Computed values

formula, symmetry, case, functional, remark, result
InAl₇N₈, "Cm, monoclinic", "Pb on the In site, alloy with an ordered atomic arrangement", DD-RSH-CAM, this method missed its lab check, highest stable charge q 1 e; lowest thermodynamically stable charge state -1 e
ZnO, -, "Zr on the Zn site, [defect] = 1×10²⁰ cm⁻³, q = +2, ignoring scattering from mobile carriers", HSE06 (partly with r²SCAN force constants) + T-matrix and Boltzmann transport, the same calculation in r2SCAN missed its lab check on dopants that give free carriers; the defect's scattering is probably a little low; the change in the bonds probably reaches beyond the atoms calculated, phonon thermal conductivity normal to the c-axis at 300 K 35.3 W/(m·K); c-axis lattice thermal conductivity κL at 300 K 30.5 W/(m·K)